PdCoO₂ (011̄2)/monoclinic gallium oxide (100) was studied in r²SCAN+rVV10 (remark: this method failed a lab check: work of separation), where its work of separation W_sep equals 1.67 J/m^2. Fm-3m NaF(100) on I4/mmm Ba2ZnN2(001) was studied in r²SCAN+rVV10, where its work of separation W_sep equals 0.403 J/m^2, its minimum atom–atom distance between film and substrate equals 2.59 Å and its dipole-induced potential shift at the interface equals 0.378 eV.